formula	symmetry	case	observed	functional	result
In2AlP2Sb	I-4m2	-	-	DFT-PBE	lowest q = 0 optical phonon frequency ν_opt (minus sign if imaginary) 45.49 cm⁻¹
α-MgCl2	-	-1.2% equibiaxial strain in (0001)	unstrained MgCl2 (R-3m): band gap 9.2 eV	PBE+D3(BJ)	computed energy band gap 5.8 eV